adsorbate-free wurtzite-type ZnO(10-10), surface Zn atom (bonded to 3 O, and to O of the adsorbate; level with the adsorbate-free surface's top heavy atom; one of 4 alike) beside the adsorbed product of the step Ti(OiPr)4 → Ti(OiPr)3* + OiPr*, coverage 0.75 per nm² / r2SCAN on r2SCAN+rVV10 geometries (remark: the product may have lower forms) / initial-state Bader charge of Zn (no core hole): 1.28 e / final-state Bader charge of Zn, including the core-hole charge: 1.87 e / spread of the Zn 2p3/2 initial-state shifts across like atoms (highest minus lowest): 0.50 eV
titanium aluminum nitride (Ti2AlN) (P63/mmc), interstitial zinc atom / r2SCAN / Bader charge on Zn: -2.39 e / μ(Zn): 0 Bohr magnetons / V_rel: 10.3 Å³ / shortest Zn-Al interatomic distance: 2.24 Å / shortest Zn-Ti interatomic distance: 2.77 Å